Calculated properties

[HSE06] GaN, Hᵢ-Mn_Ga: total magnetic moment in charge state +2 = 3 μB, total magnetic moment in charge state +1 = 4 μB, total magnetic moment in charge state 0 = 5 μB
[HSE06] hexagonal La2O3 (P-3m1), Zr on La's site next to a vacancy of La (remark: the host may rearrange around Zr_La–v_La(-4); Zr_La–v_La(-4) may not be converged): total magnetic moment in charge state -4 = 0 μB
[HSE06] monoclinic HfO₂ (No. 14), Lu_Hf-Ba_Hf: total magnetic moment in charge state -3 = 0 μB
[HSE06] cubic In₂O₃, V_O-V_In (remark: the host may rearrange around v_In–v_O(+3)): total magnetic moment in charge state +3 = 2 μB
[HSE06] cubic diamond (C), Mg_C-B_C: total magnetic moment in charge state +1 = 2 μB, total magnetic moment in charge state 0 = 1 μB, total magnetic moment in charge state -1 = 0 μB, total magnetic moment in charge state -2 = 1 μB
[HSE06] 2H-WS₂, point defect C_S: total magnetic moment in charge state 0 = 0 μB, total magnetic moment in charge state -1 = 1 μB, total magnetic moment in charge state -2 = 0 μB
[HSE06] Si2N2O (Cmc21), B on Si's site next to a vacancy of O: total magnetic moment in charge state +1 = 0 μB, total magnetic moment in charge state 0 = 1 μB, total magnetic moment in charge state -1 = 0 μB
[HSE06] alpha-quartz SiO₂ (No. 154), V_Si-F_O (remark: F_O–v_Si(-3) may not be converged): total magnetic moment in charge state -3 = 0 μB
[HSE06] ordered Hf₀.₅Zr₀.₅O₂ (No. 7), V_Hf-Si_Hf, an ordered alloy (remark: the host may rearrange around Si_Hf–v_Hf(0)): total magnetic moment in charge state 0 = 0 μB
[HSE06] cubic Y₂O₃, Si_Y-Si_Y (remark: the host may rearrange around Si_Y–Si_Y(+4)): total magnetic moment in charge state +4 = 2 μB
[HSE06] GaP, Si_Ga-Cd_Ga: total magnetic moment in charge state 0 = 0 μB
[HSE06] AlAs, Te_As-C_As: total magnetic moment in charge state 0 = 0 μB
[HSE06] β-Si₃N₄, Si_N-P_Si (remark: some electrons of P_Si–Si_N(-4) may be the host's own; P_Si–Si_N(-4) may not be converged; P_Si–Si_N can rearrange into a lower defect; the host may rearrange around P_Si–Si_N(-4)): total magnetic moment in charge state -4 = 0 μB
[HSE06] CdTe, Hᵢ-Cl_Te: total magnetic moment in charge state +2 = 0 μB, total magnetic moment in charge state 0 = 0 μB
[HSE06] monoclinic Ga₂O₃, S_O-In_Ga: total magnetic moment in charge state +2 = 0 μB, total magnetic moment in charge state 0 = 0 μB
[HSE06] Si, Hᵢ-Sn_Si: total magnetic moment in charge state +1 = 0 μB, total magnetic moment in charge state -1 = 0 μB